Simulation summary

r2SCAN+rVV10 gives TlAcSnCl6 (P3) a magnetic moment per atom of 0.00 μB per atom.